Calculated properties

| formula | symmetry | case | method | remark | result |
|---|---|---|---|---|---|
| NbW2MoS8 | P1 | Bi substituting for W (site 1 of 2), 1 in 6 | TM | - | density of electronic states g(E) within roughly 0.4 eV on either side of the Fermi level 0.261 states/eV per atom |
| CsCl-type CoSi | Pm-3m | Zn substituting for Si, 1 in 16 | HSE06 hybrid DFT | doubtful | energy of substitution -0.5 eV |
| Ir1 Mo5 V6 | Immm | neutral point defect Ir_Mo (site 2 of 3), supercell size: 24 atoms | r2SCAN+D3(BJ)+SOC | - | density of electronic states g(E) within roughly 0.4 eV on either side of the Fermi level 0.540 states/eV per atom |
| Ba1 Pd2 Sr2 | Cmc21 | (100) facet, slab thickness = 6.7 Å | DFT-LDA | doubtful: it includes the strain energy of another functional's geometry | surface energy σ 0.9 J/m^2 |
| C5 Nb2 Ti3 | R-3m | point defect N_C (site 2 of 3), 1 out of 20 | HSE06 hybrid DFT | - | density of electronic states g(E) within roughly 0.4 eV on either side of the Fermi level 0.239 states/eV per atom |
| skippenite (Bi2Se2Te) | R-3m | Pt substituting for Bi, 1 in 14 | r2SCAN meta-GGA | doubtful: it includes the strain energy of another functional's geometry | energy of substitution 1.2 eV |
| V2IrTe6 | C2/m | (010) surface, 5.9 Å film | r2SCAN meta-GGA | - | density of electronic states g(E) within roughly 0.2 eV on either side of the Fermi level 0.481 states/eV per atom; spin polarisation near the Fermi level 7.84 %; maximum site-projected spin moment 1.876 μ_B |
| Au5 Lu1 Y2 | Amm2 | - | r2SCAN meta-GGA | - | volume per atom 22 Å³/atom |
| anti-CdI2-type dititanium monoxide | - | point defect Au_Ti, Au doping level: 25% | HSE03 | - | density of electronic states g(E) within roughly 0.4 eV on either side of the Fermi level 0.473 states/eV per atom |
| Al1 Pt1 Ru1 Ti1 | P4mm | (110) facet, slab thickness = 11.1 Å | DFT-LDA | - | work function φ 4.8 eV |
| Ruddlesden-Popper Sr3Fe2O6 | - | (101) facet, slab thickness = 11.2 Å | rigid-ion Morse (force field) | not the ground state | surface energy σ 1.1 J/m^2 |
| BaPt4B4 | I4/m | (001) surface, 7.0 Å film | HSE06 hybrid DFT | doubtful: it includes the strain energy of another functional's geometry | surface energy σ 1.4 J/m^2 |